First-principles data

r²SCAN predicts that Hf interstitial at the interstitial-type Frank partial dislocation in Si (silicon) (space group Fd-3m, #227) (Burgers vector 1/3⟨111⟩, line along ⟨110⟩, fault plane (111), core structure: 5/7 ring, with every atom fourfold, one defect per 15.4 Å of line) (remark: not checked against measurements) has a charge transition level ε(+1/0) at the dislocation core, relative to the bulk VBM of 0.20 eV, a charge transition level ε(+1/0) in the bulk, relative to the VBM of 0.63 eV and a charge transition level ε(0/-1) in the bulk, relative to the VBM of 0.72 eV.

r²SCAN predicts that Sb_Al substitutional defect at a 90° Shockley partial with Al core in AlSb (aluminum antimonide) (space group F-43m, #216) (Burgers vector 1/6⟨112⟩, line along ⟨110⟩, glide plane (111), core structure: glide set, with the double-period reconstruction, one defect per 17.5 Å of line) (remark: not checked against measurements; includes the potential of a charged line, which depends on the cell) has a charge transition level ε(+2/+1) at the dislocation core, relative to the bulk VBM of 0.64 eV.